| compound | symmetry | method | result |
|---|---|---|---|
| orthorhombic GaAlN2 | Pmm2 | HSE | net spin moment 0.0 μB/atom |
| rhombohedral LiAuNb2O6 | R3 | at 0 K, r2SCAN+rVV10 | largest component of the clamped Pockels tensor 24.23 pm/V; maximum n³r (clamped) 357.6 pm/V; constant-strain n³r normalised by the permittivity along the field for the most favourable direction 11.55 pm/V |